Calculated properties

additional gallium atom in the amorphous AlN matrix, q = +1, mean over supercells by PBEsol on r2SCAN geometries (remark: not checked against measurements; a learned potential made the glass; charge or spin leaves the guest in some cells; a lower path may be missing) → migration barrier over 10 Å from the lowest-energy site 3.31 eV
additional cadmium atom in the amorphous InGaZnO4 matrix, q = +2, mean over supercells by HSE06 on r2SCAN geometries (remark: not checked against measurements; a learned potential made the glass; a lower path may be missing) → migration barrier over 10 Å from the lowest-energy site 2.92 eV
an extra Cu atom in amorphous Ta3N5, charge +2, mean over cells by r2SCAN+rVV10 on r2SCAN geometries (remark: not checked against measurements; a learned potential made the glass; charge or spin leaves the guest in some cells) → migration barrier over 10 Å from the lowest-energy site 2.09 eV
one extra Ga atom in porous carbon-doped silicon oxide (SiCOH) with two methyl groups for each three Si, q = +1, mean over supercells by r2SCAN (remark: not checked against measurements; the glass is a bond-switching model) → migration barrier over 10 Å from the lowest-energy site 0.49 eV
additional copper atom in the amorphous SnO2 matrix, q = +2, mean over supercells by PBEsol on r2SCAN geometries (remark: not checked against measurements; a learned potential made the glass) → migration barrier over 10 Å from the lowest-energy site 2.43 eV
additional zinc atom in the amorphous Al2O3 matrix, q = +2, mean over supercells by PBEsol on r2SCAN geometries (remark: not checked against measurements; a learned potential made the glass; a lower path may be missing) → migration barrier over 10 Å from the lowest-energy site 2.44 eV
additional zinc atom in the amorphous LaAlO3 matrix, q = +2, mean over supercells by DD-PBE0 on r2SCAN geometries (remark: not checked against measurements; a learned potential made the glass; a lower path may be missing) → migration barrier over 10 Å from the lowest-energy site 2.47 eV
additional aluminum atom in the amorphous Na2Si2O5 matrix, q = +3, mean over supercells by r2SCAN (remark: not checked against measurements; a learned potential made the glass; a lower path may be missing) → migration barrier over 10 Å from the lowest-energy site 3.81 eV
an extra Ag atom in hydrogenated amorphous silicon, with 10% H, charge 0, mean over cells by r2SCAN+rVV10 on r2SCAN geometries (remark: not checked against measurements; a learned potential made the glass; charge or spin leaves the guest in some cells; a saddle is unconfirmed) → migration barrier over 10 Å from the lowest-energy site 1.40 eV
additional lithium atom in the amorphous La2Si2O7 matrix, q = +1, mean over supercells by r2SCAN (remark: not checked against measurements; a learned potential made the glass) → migration barrier over 10 Å from the lowest-energy site 1.39 eV
one excess Mg atom in organosilicate low-k dielectric (SiCOH) with 1/4 of bridges as CH2, q = 0, mean over supercells by r2SCAN+rVV10 on r2SCAN geometries (remark: not checked against measurements; the glass is a bond-switching model; charge or spin leaves the guest in some cells; a lower path may be missing) → migration barrier over 10 Å from the lowest-energy site 2.35 eV
additional copper atom in the amorphous GeS2 matrix, q = +1, mean over supercells by DD-PBE0 on r2SCAN geometries (remark: not checked against measurements; a learned potential made the glass; the guest binds to a flaw of the glass in some cells) → migration barrier over 10 Å from the lowest-energy site 0.74 eV
one extra Zn atom in organosilicate glass (SiCOH) with a 1:1 methyl:Si ratio, q = 0, mean over supercells by DD-PBE0 on r2SCAN geometries (remark: not checked against measurements; the glass is a bond-switching model; a lower path may be missing) → migration barrier over 10 Å from the lowest-energy site 1.46 eV
an extra Cu atom in amorphous Si3N4, charge +1, mean over cells by HSE06 on r2SCAN geometries (remark: not checked against measurements; a learned potential made the glass; the guest binds to a flaw of the glass in some cells) → migration barrier over 10 Å from the lowest-energy site 2.52 eV
additional copper atom in the amorphous Al2SiO5 matrix, q = 0, mean over supercells by r2SCAN (remark: not checked against measurements; a learned potential made the glass; charge or spin leaves the guest in some cells) → migration barrier over 10 Å from the lowest-energy site 1.39 eV
additional aluminum atom in the amorphous MgSiO3 matrix, q = +3, mean over supercells by PBEsol on r2SCAN geometries (remark: not checked against measurements; a learned potential made the glass; a lower path may be missing) → migration barrier over 10 Å from the lowest-energy site 3.84 eV